DFT results

Compound, Symmetry, System, Functional, Remark, Result
cesium rubidium scandium fluoride Cs2RbScF6, Fm-3m, "(110) face, 9.9-Å-thick slab", r2SCAN, -, electron affinity 1.21 eV
In2S2Se, I41md, "polonium substitutional on sulfur (PoS), site fraction 1/16", r²SCAN+D4, -, substitution energy 1.02 eV
SrYAgSTe2, Cmcm, -, PBEsol, -, hole mass (harmonic mean over directions) 0.284 m_e; shear modulus (Hill average) 29.18 GPa; Young's modulus (Hill average) 73.17 GPa; Poisson's ratio (Hill average) 0.254; longitudinal speed of sound in a polycrystal 3.856 km/s
Tl2ZrS3, P21/m, "neutral Zr vacancy, 24-atom cell, from the pure elements", r2SCAN, doubtful: it includes the strain energy of another functional's geometry, defect formation energy 8.03 eV
CsBC2F8(010) slab, P21/m, 11.3-Å-thick slab, N12, doubtful: it includes the strain energy of another functional's geometry, surface energy 0.03 J/m2
Pt12Al3Ga, P-42m, -, PBEsol, -, density of states within about 0.4 eV of the Fermi level 0.521 states/eV per atom; energy of mixing from Pt3Al and Pt3Ga in the I4/mcm structure -0.032 meV/atom
LaYSc6, P-6m2, "neutral Sc vacancy (site 2 of 2), 24-atom cell, from the pure elements", MS0, doubtful: it includes the strain energy of another functional's geometry, defect formation energy 1.45 eV
niobium tungsten silicide Nb2WSi2, P4/mbm, "(100) face, 6.6-Å-thick slab", LDA, doubtful: it includes the strain energy of another functional's geometry, surface energy 2.75 J/m2
B6P3AsSb2, Cm, "neutral phosphorus-on-boron antisite (PB) (next to 4 P), 36-atom supercell, elemental reference states", vdW-DF2, doubtful: it includes the strain energy of another functional's geometry, defect formation energy 3.59 eV
W2Rh9Ga intermetallic, P4/mmm, "indium substitutional on gallium (InGa), site fraction 1/4", BEEF-vdW, doubtful: it includes the strain energy of another functional's geometry, substitution energy 0.56 eV
Y2ScIn2 intermetallic, P4/mbm, -, HSE06, -, calculated band gap 0.00 eV
lanthanum cobalt silicide La2CoSi, R3m, "(11-20) face, 8.1-Å-thick slab", LDA, doubtful: the gap is so narrow that the bands may be crossed or inverted, calculated band gap 0.02 eV
WMoSe3Te, P-3m1, -, TM, -, calculated widest gap near the Fermi level 0.767 eV; calculated gap between filled and empty levels 0.767 eV
Hg3Zn3Se3STe2, Cm, -, Stillinger-Weber (force field), -, shear modulus (Hill average) 23.62 GPa; Young's modulus (Hill average) 62.82 GPa; highest zone-centre vibration of the computed cell 408.5 cm⁻¹; energy of mixing from Hg3Zn3Se4Te2 and Hg3Zn3S4Te2 in the Cm structure -2.709 meV/atom; Poisson's ratio (Hill average) 0.330; longitudinal speed of sound in a polycrystal 3.682 km/s
thallium tin bromide TlSnBr3, R3c, "cesium substitutional on thallium (CsTl), site fraction 1/6", SG4, -, calculated widest gap near the Fermi level 1.276 eV; calculated gap between filled and empty levels 1.276 eV
LaPdGeN, P4/nmm, "(100) surface, 5.9 Å film", EV93, -, calculated band gap 0.00 eV
Ti3ZnN, Cmcm, -, r2SCAN, -, lattice constant a 3.063 Å; lattice constant b 10.64 Å; lattice constant c 8.290 Å
ruthenium silver fluoride RuAgF6, P-31c, "cobalt substitutional on ruthenium (CoRu), site fraction 1/6", r2SCAN, -, net spin moment of the cell 17 μB; largest spin moment on one atom 1.818 μB
tantalum niobium vanadium nitride Ta2Nb4VN7, P-6m2, "hafnium substitutional on tantalum (Hf_Ta), Hf doping level: 25%", PBEsol, -, calculated gap between filled and empty levels 0.000 eV
magnesium cadmium zinc oxide MgCd2Zn5O8, Pm, -, HSE06, doubtful: it includes the strain energy of another functional's geometry, energy of mixing from Mg3Zn5O8 and Cd3Zn5O8 in the Pm structure -7.072 meV/atom
Ta2WMn, Fm-3m, "(110) surface, 8.8 Å film", PBEsol, -, density of states within about 0.2 eV of the Fermi level 0.882 states/eV per atom; spin polarisation near the Fermi level -7.34 %; largest spin moment on one atom 1.955 μB
HoH2O2Cl, P21/m, -, PBEsol+U, -, net moment 0.67 μB/atom
Na2ZnGe2Se6, Fmmm, "indium substitutional on zinc (InZn), site fraction 1/4", r2SCAN, -, lattice constant a 11.11 Å; lattice constant b 11.12 Å; lattice constant c 19.02 Å; mean distance from the doped site to its 4 nearest neighbours 2.620 Å; change in volume per atom 0.790 %
ZrPt2S2Se4, Cm, "isolated sheet, 4L", r²SCAN+rVV10, doubtful, electron affinity 5.00 eV